## Na2NiH4 (#139)
rMS-RPBEl results
DOS within ~0.2 eV of E_F: 0.143 states/eV per atom